Crystal & Symmetry & System & Method & Remark & Result \\
\hline
LaSb3Te6 & P21/m & interstitial Sb & r²SCAN+rVV10 with HSE06 band edges & further charges may be stable & zero phonon line (electron capture at charge +3) 0.51 eV; relaxation energy (electron capture at charge +3) 0.33 eV \\
HfZrO4 & Cmmm & Fe on Hf's site & r²SCAN with HSE06 band edges & - & emission width at 300 K (hole capture at charge -2) 0.62 eV \\
Rh-Bi compound RhBi$_2$ & C2/m, monoclinic & - & r²SCAN+rVV10 & - & formation energy -0.18 eV/atom \\
Ba-Ni-In compound BaNiIn & C2/m, monoclinic & (1 0 0) facet, top layer In, then Ba & r²SCAN & - & work function 2.68 eV \\
BeGeP2 & I-42d & neutral P vacancy, P-rich & r²SCAN & - & unrelaxed formation energy 3.33 eV; change of net moment 1 μB \\
BaSnS2 & P21/c & neutral Ba vacancy, Ba-rich & r²SCAN+rVV10 & - & formation energy 6.32 eV \\
ferroelectric TaLiO$_3$ & - & Li-site Hf & r²SCAN with HSE06 band edges & further charges may be stable & unpaired electrons (charge +3) 0.00; unpaired electrons (charge +2) 1 \\
AlSiP & P3m1, trigonal & P-site Se, 1b site (1/3, 2/3, 0.09) & DD-RSH-CAM & - & transition level above valence band (+1/0) 1.68 eV; transition level below conduction band (+1/0) 0.04 eV \\
Bi$_2$DyO$_4$Br(1 0 2) slab & P4/mmm, tetragonal & top layer O, then O and Bi, from the bulk band edges & r²SCAN & 4f levels left out & ionization energy 5.96 eV \\
BaY$_{1.5}$La$_{0.5}$PdO$_5$ & P4/mbm, tetragonal & statistically disordered mixed crystal & HSE & - & calculated band gap with spin-orbit coupling 3.95 eV; calculated least direct gap 4.19 eV; calculated gap bowing 0.19 eV \\
PaSeBr & Pmmn, orthorhombic & - & r²SCAN+rVV10 & - & net magnetic moment 0.00 μB/atom \\
ZnGa$_2$Se$_4$ (zinc gallium selenide) & P$\bar{4}$2m, tetragonal & Zn vacancy defect, at the allowed chemical potentials that minimize its formation energy & r²SCAN with HSE06 band edges & - & formation energy with Fermi level at valence band top (charge +2) 0.15 eV; formation energy with Fermi level at valence band top (charge +1) 0.56 eV; formation energy with Fermi level at valence band top (charge 0) 1.16 eV; formation energy with Fermi level at valence band top (charge -1) 1.88 eV; formation energy with Fermi level at valence band top (charge -2) 3.31 eV \\
TaMgLaSrO$_6$ & Pc, monoclinic & Sr-site Li & HSE & - & transition level above valence band (0/-1) 0.81 eV; transition level below conduction band (0/-1) 4.99 eV \\
TiSb2 & I4/mcm & (110) surface, ending in Sb over 2 Ti & r²SCAN & - & work function 4.61 eV \\
Zr$_3$GaC$_2$ (zirconium gallium carbide) & P6$_3$/mmc, hexagonal & copper dissolved at low concentration & r²SCAN & it replaces Ga; with a chemical potential of -0.84 eV for the replaced atom & heat of solution from its element 1.00 eV \\
CaInF5 & C2/c & Sm on Ca's site & r²SCAN with HSE06 band edges & - & emission width at 300 K (hole capture at charge 0) 0.90 eV \\